Calculated properties

r2SCAN+rVV10 run on InMn2Tl2Se6 (C2/m) finished: size of the spin moment per manganese atom with spin-orbit interaction included = 3.72 Bohr magnetons, total spin magnetic moment with spin-orbit coupling = 7.05 μB per formula unit
r2SCAN+rVV10 shifted to the HSE06 gap run on KLiNpBr5 (C2/c) finished: long-wavelength index of refraction = 1.72, electronic dielectric constant = 2.95, refractive index at 589 nm = 1.75, long-wavelength birefringence = 0.023, 589 nm birefringence = 0.026, ν_d = 34
r²SCAN run on Pd4FeNb (Cmmm) finished: V/N = 14.9 Å³/atom
r²SCAN run on RuNiLaAs2 (P4/nmm) finished: CIE 1976 lightness = 74, a* value = 1, colour coordinate b* = -5, chroma C* = 5
r²SCAN run on MnTi3B4 (Pmmm) finished: rigidity modulus = 183 GPa, Young modulus = 430 GPa, Poisson ratio = 0.17, crystallographic density D_x = 5.16 g cm⁻³, bulk modulus under hydrostatic loading = 216 GPa, universal anisotropy index (5G_V/G_R + K_V/K_R − 6) = 0.34
HSE run on NbNaCsBr6 (P-31c) finished: calculated band gap E_g = 1.45 eV
r²SCAN run on ZnPtPdSr2 (Imm2) finished: magnitude of the Pd quadrupole coupling constant = 214 MHz, highest Pd NQR frequency = 58.7 MHz, V_zz at the Zn nucleus = 8.26 ×10²¹ V/m², η of the EFG at Zn = 0.74, magnitude of the Zn quadrupole coupling constant = 24.4 MHz, highest Zn NQR frequency = 6.73 MHz
r²SCAN run on Mg5SrGe3 (Cmcm) finished: worst-axis resistivity scaling figure of merit ρ_0 × λ = 740 ×10⁻¹⁶ Ω m²
r²SCAN run on ZnAg6 (R-3m) finished: shortest Ag–Zn distance = 2.74 angstrom, shortest Ag–Ag distance = 2.77 angstrom
r²SCAN run on AgPtMg3 (Cmcm) finished: Pt 5d projected DOS at the Fermi level (states/eV per Pt atom) = 0.18, Ag 4d projected DOS at the Fermi level (states/eV per Ag atom) = 0.034
r2SCAN+rVV10 run on Ag3P2S8 (P-3m1) finished: Ag 4d electron count per atom (filled states) = 9.6, centroid of the occupied Ag 4d PDOS (E_F = 0) = -4.17 eV, P 3p electron count per atom (filled states) = 2.8, S 3p electron count per atom (filled states) = 4.5, centroid of the occupied S 3p PDOS (E_F = 0) = -3.30 eV
r²SCAN run on Ga4InPt3Ba2 (P-4m2) finished: small-sphere absorption in water over the 400–700 nm range = 23 μm²/μm³, small-sphere absorption in water over the 700–1350 nm range = 5.5 μm²/μm³